{"compound": "tetragonal NbO3Sr", "method": "DFT (r2SCAN)", "calculated bandgap energy [eV]": 0.00}
{"compound": "Hg2MoO8Te2", "space_group": "C2/c, no. 15", "method": "hybrid DFT (HSE06)", "calculated bandgap energy [eV]": 4.41}